* gaseous TaFCl4, name: tetrachlorofluorotantalum: ωB97X-D3(BJ) zero-point energy 0.207 eV, smallest harmonic wavenumber 68 cm⁻¹, highest harmonic vibrational frequency 661 cm⁻¹